DFT results

Formula & Case & Theory & Remark & Infrared intensity (per cell, field normal to the surface) [km/mol] \\
\hline
α-cristobalite SiO2(101) with 4.9 single silanols per nm² & band of the bend of OH bonded to Hf and Si (one mode per cell) at the reacting site after the step Si-O-H* + HfCl4 → Si-O-HfCl3* + HCl (earlier: SiCl4 binds at O-H and loses Cl as HCl, then H2O replaces the grafted group's Cl with OH, releasing HCl (three times)), 1.6 nm² cell & rev-vdW-DF2 & not checked against measurements; the product may have lower forms & 150 \\